Simulation summary

compound & system & theory & remark & Arrhenius activation energy of molecular desorption (250 °C) [eV] & log10 of the rate constant of molecular desorption in s⁻¹ (150 °C) & log10 of the rate constant of molecular desorption in s⁻¹ (250 °C) & log10 of the rate constant of molecular desorption in s⁻¹ (350 °C) & log10 of the rate constant of molecular desorption in s⁻¹ (450 °C) \\
\hline
methylated amorphous SiO2 (a model of SiOCH), with 2.8 Si-CH3 and 1.4 OH per nm² & butanethiol adsorbed, 1.45 nm² cell & transition-state theory on HSE06-D3(BJ)//r2SCAN+rVV10 & not checked against measurements; one patch of a glass that a learned potential made; the slab may have a lower form & 0.76 & 7.9 & 9.6 & 10.8 & 11.6 \\